Calculated properties

Crystal  Symmetry  Functional  Result
La2NiAs (lanthanum nickel arsenide)  Cmcm, #63  r2SCAN+rVV10  average Bader charge of La 1.42 e; average Bader charge of Ni -1.10 e; average Bader charge of As -1.75 e
Ba2Pd3As3 (barium palladium arsenide)  Immm, #71  r2SCAN meta-GGA  average Bader charge of Ba 1.31 e; average Bader charge of Pd -0.36 e; average Bader charge of As -0.52 e
Cs3SrV2F9 (cesium strontium vanadium fluoride)  P-3m1, #164  r2SCAN+U  average Bader charge of Cs 0.90 e; average Bader charge of Sr 1.70 e; average Bader charge of V 1.62 e; average Bader charge of F -0.85 e
Ag3Po2Cl2  C2/m, #12  r2SCAN+rVV10  average Bader charge of Ag 0.39 e; average Bader charge of Po 0.02 e; average Bader charge of Cl -0.61 e
Pd3Pt3Sn2 intermetallic  Pmmm, #47  r2SCAN meta-GGA  average Bader charge of Pd -0.18 e; average Bader charge of Pt -0.54 e; average Bader charge of Sn 1.07 e
SrNi6Sn6 intermetallic  Immm, #71  r2SCAN meta-GGA  average Bader charge of Sr 1.22 e; average Bader charge of Ni -0.30 e; average Bader charge of Sn 0.09 e
SnH2I2  C2/m, #12  r2SCAN+rVV10  average Bader charge of Sn 0.93 e; average Bader charge of H -0.01 e; average Bader charge of I -0.46 e
NaMnVO4 (sodium manganese vanadium oxide)  Pnma, #62  r2SCAN+U  average Bader charge of Na 0.89 e; average Bader charge of Mn 1.61 e; average Bader charge of V 2.25 e; average Bader charge of O -1.19 e
Mg2MnRh9 intermetallic  P4/mmm, #123  r2SCAN meta-GGA  average Bader charge of Mg 1.62 e; average Bader charge of Mn 0.94 e; average Bader charge of Rh -0.46 e
Sr2NbN3 (strontium niobium nitride)  C2/c, #15  r2SCAN meta-GGA  average Bader charge of Sr 1.49 e; average Bader charge of Nb 2.18 e; average Bader charge of N -1.72 e
Sc8CoAl3 intermetallic  P63mc, #186  r2SCAN meta-GGA  average Bader charge of Sc 1.26 e; average Bader charge of Co -3.10 e; average Bader charge of Al -2.34 e
Ti2CuSi2 (titanium copper silicide)  C2/m, #12  r2SCAN meta-GGA  average Bader charge of Ti 1.31 e; average Bader charge of Cu -0.76 e; average Bader charge of Si -0.93 e
Y2GaAl  Fm-3m  r2SCAN meta-GGA  average Bader charge of Y 1.38 e; average Bader charge of Ga -1.40 e; average Bader charge of Al -1.37 e
ordered Sn0.5Ge0.5F3  C2/m, #12  r2SCAN meta-GGA  average Bader charge of Sn 1.75 e; average Bader charge of Ge 2.80 e; average Bader charge of F -0.76 e
C11H11N3  C2  r2SCAN+rVV10  average Bader charge of C 0.19 e; average Bader charge of H 0.17 e; average Bader charge of N -1.31 e
CaNiSi2 (calcium nickel silicide)  Cmcm, #63  r2SCAN meta-GGA  average Bader charge of Ca 1.37 e; average Bader charge of Ni -0.85 e; average Bader charge of Si -0.26 e